Computed values

crystal & symmetry & theory & remark & highest Γ-point phonon frequency [cm-1] \\
\hline
ZrPtZn & Cmcm & GGA-PBEsol & without LO-TO splitting & 219 \\